According to OFR2, Ta3Mo (space group P21/m) has a DOS within ~0.2 eV of E<sub>F</sub> of 0.917 states/eV per atom.